Task: estimate the CCSD(T)//ωB97X-D3(BJ) result for S⁻ formation from gaseous GeS2 by electron-induced ion-pair dissociation, leaving GeS⁺ (remark: not checked against measurements).
Answer: thermodynamic energy threshold E_thr at 0 K 10.62 eV

Q: What does ωB97M-V//ωB97X-D3(BJ) give for the gas-phase dissociative electron attachment e⁻ + As(iPr)Cl2 → AsCl2⁻ + iPr (remark: not checked against measurements; a ground state's spin is unsure)?
A: The thermodynamic energy threshold E_thr at 0 K is 0.74 eV.

Q: What does r2SCAN-D4//ωB97X-D3(BJ) give for the gas-phase ion-pair formation e⁻ + Sn(OMe)4 → Sn(OMe)3⁻ + OCH3⁺ (rearranged) + e⁻ (remark: not checked against measurements)?
A: The thermodynamic energy threshold E_thr at 0 K is 7.26 eV.

Q: What does CCSD(T)//ωB97X-D3(BJ) give for the gas-phase electron-impact dissociative ionization e + SnCl2Br2 → SnCl2Br⁺ + Br + 2e (remark: not checked against measurements)?
A: The thermodynamic energy threshold E_thr at 0 K is 11.51 eV.

Task: estimate the ωB97M-V//ωB97X-D3(BJ) result for the Nb(NH2)2⁻ + NH2 channel of dissociative attachment to Nb(NH2)3 in the gas phase (remark: not checked against measurements).
Answer: thermodynamic energy threshold E_thr at 0 K 3.45 eV

Task: estimate the B2GP-PLYP-D3(BJ)//ωB97X-D3(BJ) result for the appearance of F⁺ from gaseous MoF5 under electron impact (co-products: MoF4 + 2 e⁻) (remark: not checked against measurements).
Answer: thermodynamic energy threshold E_thr at 0 K 21.38 eV

Task: estimate the r2SCAN-D4//ωB97X-D3(BJ) result for electron-impact dissociative attachment of MoCl(NH2) gas forming Mo(NH2) and Cl⁻ (remark: not checked against measurements; a structure keeps a stray imaginary mode).
Answer: thermodynamic energy threshold E_thr at 0 K 0.89 eV

Q: What does ωB97M-V//ωB97X-D3(BJ) give for the gas-phase ion-pair formation e⁻ + SiMe2I → SiMe2⁺ + I⁻ + e⁻ (remark: not checked against measurements)?
A: The thermodynamic energy threshold E_thr at 0 K is 6.98 eV.